Compound; Case; Method; Remark; Highest harmonic frequency from the guest-only partial Hessian [cm^-1]; ω_harm of the guest (2nd highest mode, fixed host) [cm^-1]; 3rd highest guest harmonic frequency in the frozen-host approximation [cm^-1]; 4th highest harmonic normal-mode frequency of the gas species with the glass network fixed [cm^-1]; 5th highest harmonic normal-mode frequency of the gas species with the glass network fixed [cm^-1]; 6th highest harmonic normal-mode frequency of the gas species with the glass network fixed [cm^-1]
densified amorphous SiO2; one H2O molecule, at one cell's bottleneck, in a ring of 10 Si and 10 O atoms, centred 2.01 Å from the nearest atom of the undisturbed glass, closest contact H to O 1.87 Å, at the transition state; r²SCAN+rVV10; "the glass is a bond-switching model; a lower path may be missing"; 3780; 3580; 1610; 830; 640; 360